Ag2MgGeS4 [I-4] by G0W0 with spin-orbit coupling → theoretical band gap 2.65 eV
Sr3Ga3Ge2SbO14 [P321] by HSE06 → volume 13.6 Å³/atom
Y3In [P6_3/mmc], (20-21) surface plane by PBEsol → work function 3.43 eV
Pd3Bi2S2 [I2_13] by r2SCAN → bulk modulus 72 GPa
FeNi4Zn3 [P4/mmm], (001) surface plane, slab: large by learned potential, on a structure that it relaxed and DFT didn't → adsorption energy of H by a learned potential, on a structure that it relaxed and DFT didn't -0.358 eV, adsorption energy of CO by a learned potential, on a structure that it relaxed and DFT didn't -1.25 eV, adsorption energy of H less that of CO by a learned potential, on a structure that it relaxed and DFT didn't 0.89 eV
NbSe2 [Pmmn], (010) surface plane by r²SCAN+rVV10 → surface energy 0.21 J/m2
TbRhGe [Pnma], (201) surface plane by r2SCAN → surface energy 1.43 J/m2
Hf2Al4C5 [R-3m], temperature: 1600 by PET-MAD, by classical dynamics at 300 K → linear thermal expansion at 300 K in dynamics under a universal potential 8.9 10⁻⁶/K
RbTlO [C2/m] by G0W0 from r²SCAN → theoretical band gap by G0W0 2.50 eV
MoGe [P2_13] by r2SCAN → volume 15.3 Å³/atom
Ba16Co15MnO48 [P-1] by r²SCAN+U (remark: the magnetic order is undecided) → largest atomic moment 2.54 μB, magnetisation 0.00 T
LiPN2 [I-42d] by the study of doping limits (r²SCAN, against HSE06's band edges) → n-type doping limit below the conduction-band bottom 0.30 eV, p-type doping limit above the valence-band top 0.82 eV, lower doping limit 0.30 eV
Th4Ni2InGe4 [C2/m] by r2SCAN → energy of formation -0.71 eV/atom
Hf2(CN2)N2 [P-3m1], (01-11) surface plane by HSE06, as a correction to r²SCAN+rVV10 → ionisation energy by HSE06 6.19 eV, electron affinity by HSE06 2.62 eV
Lu17Al6TaO36 [P1] by r2SCAN (remark: the magnetic order is undecided) → largest atomic moment 0.74 μB, magnetisation 0.03 T, lead of parallel spins over the best other order -0.4 meV per magnetic atom
Na2ZnSnS4 [I-4] by r²SCAN+rVV10 → density 3.11 g/cm³, energy above competing phases 48 meV/atom, cohesive energy 3.45 eV/atom